Computed values

compound	space group	system	functional	remark	result	experiment
trigonal silicon monotelluride	#164	two-dimensional structure, 1 layer	DFT-LDA	-	density of states within about 0.2 eV of the Fermi energy 0.165 states/eV per atom	-
rhombohedral Ni2CoTi2Si10	#166	neutral Vac_Si defect (next to 3 Ni, 6 Si and 1 Ti), 45-atom cell, from the pure elements	PET-OMat-S (machine-learned potential)	-	defect formation energy 1.60 eV	-
EuMg2Sb2	P-3m1	-	HSE	-	density of states within about 0.4 eV of the Fermi energy 0.008 states/eV per atom; largest single-site spin moment (m_max) 6.983 Bohr magnetons	-
TiHf4SSe9	-	neutral Vac_Hf defect (site 1 of 4) in a sheet, 30-atom cell	DFT-LDA	doubtful	electron work function 5.96 eV	-
Ge2Te3	P-31m	-	LAK	doubtful: it includes the strain energy of another functional's geometry	E_f 0.06 eV/atom	-
double perovskite strontium aluminum niobate	-	Bi_Nb defect, 1 in 4	PET-OMat-S (machine-learned potential)	-	substitution energy 7.28 eV	-
monoclinic SnZn5CaLi5	#8	-	GGA-PBEsol	-	bulk modulus K 35 GPa	-
HfZrAs2S2	C2	Ge substituting for As, 1 in 10	HSE	-	density of states within about 0.4 eV of the Fermi energy 0.133 states/eV per atom	-
wurtz-stannite Cu2MgSiS4	-	Sb_Si defect, 1 in 4	DD-RSH-CAM	doubtful	calculated largest spacing between adjacent energy levels near the Fermi level 1.221 eV	undoped Cu2MgSiS4 (orthorhombic, Pmn21): band gap = 3.2 eV
tetragonal Sn2Ba3 (100)	#96	9.8 Å film	GGA-PBEsol	-	surface energy γ 0.60 J/m^2	-
tetragonal Ta3ZrC4	#139	neutral Vac_Ta defect (site 2 of 2), 32-atom cell	r²SCAN	-	average displacement of first-nearest-neighbor atoms away from the defect site 0.085 Å; greatest distance moved by any host atom 0.122 Å	-
hcp Ag	P63/mmc	Li substituting for Ag, 6.25% Li	r²SCAN+SOC	-	density of states within about 0.4 eV of the Fermi energy 0.277 states/eV per atom	-